Computed values

crystal	space group	case	theory	result
ZnPdSrGe2	#119	+1.5% [100] uniaxial strain	PBE	mean atomic volume 21 Å³/atom
ordered Ga0.5Al0.5Bi	#156	-0.8% [0001] uniaxial strain	PBEsol	mean atomic volume 32 Å³/atom
MoW2O9	#65	-	PBE0@PBE	computed electronic band gap 2.5 eV
ZrMoN2	#187	at the lattice parameters of HfZrN2	WC	density of states N(E) averaged over approximately EF ± 0.2 eV 0.722 states/eV per atom; ⟨vF⟩ 3.079 10⁵ m/s